Simulation summary

## Al₂CGa₂ (R3̄m, rhombohedral)
DFT-r2SCAN results
heat of formation: -0.04 eV atom⁻¹

## Sr3IrO6 (R-3c)
DFT-r2SCAN results
heat of formation: -2.29 eV atom⁻¹

## LiS₃SiV (P3̄1m, trigonal)
r²SCAN+rVV10 results
mean atomic volume: 17.2 A^3/atom

## PdSn₃Zr₅ (P6₃/mcm, hexagonal)
DFT-r2SCAN results
net spin moment: 0.00 Bohr magnetons per atom

## ScCo7Ga16 (I4/mmm)
DFT-r2SCAN results
net spin moment: 0.13 Bohr magnetons per atom

## YCoGeO5 (Pbam)
DFT-r2SCAN results
mean atomic volume: 10.6 A^3/atom

## Al₅FeZr₃ (P3̄m1, trigonal), (112̄0) facet
DFT-r2SCAN results
electron work function: 4.25 eV

## y-O₇Si₂Y₂
DFT-r2SCAN results
net spin moment: 0.00 Bohr magnetons per atom

## Gd₂O₆Se (C2/c, monoclinic)
HSE06, on the structure from r²SCAN results
high-frequency dielectric constant: 3.75

## Cr₃O₁₆Sb₅ (C2/c, monoclinic)
r²SCAN+U results
theoretical density: 6.20 g/cm³
formation energy with respect to competing phases: 12 meV atom⁻¹

## Hf₅LiO₃₉ScZr₁₄ (P1, triclinic)
DFT-r2SCAN results
heat of formation: -3.66 eV atom⁻¹

## AlCuLi₂P₂ (P4̄m2, tetragonal), (1 1 2) facet, slab: large
the study of adsorption in HSE06+D4 (starting from r²SCAN's structures) results
ΔE_ads(CO) at the HSE06-D4 level: -0.58 eV

## orthorhombic perovskite GaO₃Y
DFT-r2SCAN results
bulk modulus K: 201 GPa

## Hf₂N₃Na (P6₃/mmc, hexagonal), (0001) facet
DFT-r2SCAN results
VBM depth below vacuum: 1.34 eV

## AgCu₂Ti₃ (P4/nmm, tetragonal)
DFT-r2SCAN results
bulk modulus K: 125 GPa

## beta-O₂Te
DFT-r2SCAN results
heat of formation: -1.06 eV atom⁻¹
lab value: formation enthalpy -77.1 kcal/mol (tellurite)

## Sc2Te2Se (R-3m)
r²SCAN+rVV10 results
modulus of rigidity (G): 22 GPa
Young's modulus of elasticity: 55 GPa

## alpha-BeCl2 (Ibam)
HSE06+D3 results
heat of formation: -1.59 eV atom⁻¹
lab value: formation enthalpy -494 kJ/mol (SiS2 type)

## GaTe₄Y₅ (P1̄, triclinic)
r²SCAN+rVV10 results
calculated E_gap: 0.00 eV

## AlBMgO₄ (P2₁/m, monoclinic)
DFT-r2SCAN results
heat of formation: -3.00 eV atom⁻¹

## FeCo2Pd3 (P4/mmm)
r²SCAN, harmonic results
lowest optical phonon frequency ω_opt(Γ) in r2SCAN (< 0 if imaginary): 96 cm^-1
r2SCAN wavenumber of the highest optical mode at Γ excluding the non-analytical term: 275 cm^-1
min. cell-doubling phonon freq. (r2SCAN, imaginary as negative): 51 cm^-1
wavenumber of the largest imaginary mode at the r²SCAN level (written as negative, 0 if absent): 0 cm^-1
highest lattice vibrational frequency from the r2SCAN meta-GGA: 306 cm^-1
r²SCAN mean phonon frequency: 175 cm^-1

## HgSi2O4 (R-3m)
DFT-HSE06 results
calculated E_gap: 2.90 eV

## Sr2La2O5 (R-3m)
DFT-HSE06 results
calculated lowest direct bandgap: 5.24 eV

## Li₁₇N₁₈Zr₉ (P3m1, trigonal), (0001) facet, slab: large
DFT-r2SCAN results
F adsorption energy (r2SCAN): -0.85 eV